Computed values

compound & system & functional & normal kinetic energy of the departing fragment at 107.06 fs [eV] & normal kinetic energy of the departing fragment at 143.96 fs [eV] & normal kinetic energy of the departing fragment at 184.58 fs [eV] \\
\hline
initially bare monoclinic HfO2(-111), then modified (O replaced by 2 Cl: 0.8 per nm²) & recoil ejection of Hf from the surface, kick along the outward normal to the Hf atom, which has 5 Hf-O and 2 Hf-Cl bonds to the surface and lies 1.77 Å below the highest atom, 1.31 nm² cell at 0 K, one trajectory after a recoil of 25.53 eV, the departing fragment being the kicked atoms with any ligands that hung on them, less any that have broken away & r2SCAN molecular dynamics & 2.12 & 1.29 & 2.28 \\